DFT results

| Formula | Case | Method | Remark | Oxygen 1s ionisation energy referred to the adsorbate-free surface's vacuum level after calibration against a single measured line [eV] | O 1s binding energy shift relative to the substrate peak [eV] |
|---|---|---|---|---|---|
| α-quartz SiO2(0001) with a geminal silanol density of 9.7 nm⁻² | surface O atom (bonded to H, and to C of the adsorbate; accepting an H bond from O, donating an H bond to O; 0.6 Å above the adsorbate-free surface's top heavy atom) beside reacted CH2 (turned into CH3O (with OH from the slab, on Si)), coverage 0.70 per nm² | HSE06 ΔSCF on r²SCAN+rVV10 geometries | its lab check passed, but had no case like this; other products may be lower | 538.62 | 0.64 |